| crystal | symmetry | case | functional | result |
|---|---|---|---|---|
| β-SrCN2 | - | +5.4% shear strain between [11-20] and [0001] | AM05 | E_strain 0.769 meV per atom; tangential stress 0.299 GPa |
| ZnTe | - | +4.5% shear strain between [001] and [110] | r2SCAN | E_strain 6.165 meV per atom; tangential stress 1.505 GPa |
| In2NP | P3m1 | +1.5% biaxial strain in the (0001) plane | SevenNet-0+D3(BJ) (machine-learned potential) | mean atomic volume 20.5 Å³ per atom |
| MoIr5 | Cmmm | - | HSE06 | bulk elastic modulus 380 GPa |
| Mg3Cu3S4Te2 | P3m1 | at 4 GPa | rev-vdW-DF2 | density of states within about 0.4 eV of the Fermi energy 0.540 states/eV per atom |
| La2MgCd | P4/mmm | - | HSE06 | calculated bandgap 0.00 eV |
| MgLaAg2 | R-3m | - | MS-B86bl | calculated bandgap 0.00 eV |
| K2NaLiTeSe | I212121 | - | GW (G₀W₀@r²SCAN) | calculated bandgap 4.01 eV |